Calculated properties

- Tm3B5O12 (Pmna): r²SCAN electron density of states mass 1.3 m_e, effective density of conduction states at 300 K 3.5e+19 per cm³, distance to the next conduction band 0.10 eV, hole mass 5.6 m_e, hole density of states mass 7.3 m_e, effective density of valence states at 300 K 5e+20 per cm³
- CaTiVO5 (C2/c): r2SCAN+U electron density of states mass 0.76 m_e, effective density of conduction states at 300 K 1.7e+19 per cm³, distance to the next conduction band of its spin 0.49 eV, distance to the conduction bottom of the other spin 0.47 eV, hole mass 2.6 m_e, hole density of states mass 2.0 m_e
- KTcBrCl6 (C2): r2SCAN+rVV10 electron density of states mass 20 m_e, effective density of conduction states at 300 K 2.3e+21 per cm³, distance to the next conduction band of its spin 0.19 eV, hole mass 23 m_e, hole density of states mass 15 m_e, effective density of valence states at 300 K 1.5e+21 per cm³
- CaAgGaF6 (P-31c): r²SCAN electron density of states mass 0.55 m_e, effective density of conduction states at 300 K 1e+19 per cm³, distance to the next conduction band 1.57 eV, hole mass 7.9 m_e, hole density of states mass 21 m_e, effective density of valence states at 300 K 2.5e+21 per cm³
- C8H18N3OP (P-1): r2SCAN+rVV10 electron density of states mass 2.4 m_e, effective density of conduction states at 300 K 9.3e+19 per cm³, distance to the next conduction band 0.35 eV, hole mass 17 m_e, hole density of states mass 11 m_e, effective density of valence states at 300 K 9.1e+20 per cm³
- C9H6N2S (P-1): r2SCAN+rVV10 electron density of states mass 4.5 m_e, effective density of conduction states at 300 K 2.4e+20 per cm³, distance to the next conduction band 0.01 eV, hole mass 3.9 m_e, hole density of states mass 4.8 m_e, effective density of valence states at 300 K 2.6e+20 per cm³
- Nb2Ir2InBi (I-42d): r²SCAN electron density of states mass 0.49 m_e, effective density of conduction states at 300 K 8.7e+18 per cm³, distance to the next conduction band 0.00 eV, hole mass 0.46 m_e, hole density of states mass 0.78 m_e, effective density of valence states at 300 K 1.7e+19 per cm³
- CsEu(CO3)2 (C2/c): r²SCAN electron density of states mass 3.7 m_e, effective density of conduction states at 300 K 1.8e+20 per cm³, distance to the next conduction band of its spin 0.00 eV, distance to the conduction bottom of the other spin 4.12 eV, hole mass 4.6 m_e, hole density of states mass 3.1 m_e